Computed values

At the SevenNet-0 (machine-learned potential) level, CdHgZnS3 (P21) shows a bulk modulus K of 55 GPa.

At the HSE06 level, Mo8 Ta1 (#139) shows a calculated VBM–CBM gap of 0.00 eV.

At the HSEsol level, Ag1 Hg1 Rb1 Se2 (#12) shows a calculated maximum bandgap in the neighbourhood of the Fermi energy of 0.727 eV and a calculated occupied-unoccupied gap of 0.727 eV.

At the HSE06 level, the (100) surface of Ag1 Au1 Zr2 (#139) (10.6 Å thick layer) shows a calculated VBM–CBM gap of 0.00 eV.

According to optB88-vdW, the (001) surface of Ga2 La1 Pt1 (#63) (8.6 Å thick layer) (remark: doubtful: it includes the strain energy of another functional's geometry) has a surface energy per unit area of 1.28 J m-2.

According to EAM (force field), FeNi6 (R-3) has a lowest zone-center optical phonon frequency (negative if imaginary) of 181.8 cm⁻¹.

At the PBEsol level, B substituting for N in V4In2CN (P-3m1) (1 in 4) shows an average DOS within approximately ±0.4 eV of the Fermi level of 0.719 states/eV per atom.

According to r²SCAN, a neutral vacancy on the Ga sublattice (site 2 of 4) in Ce2 Ga10 Ni1 (#139) (26-site supercell) has a highest spin moment of any atom of 0.744 μ_B.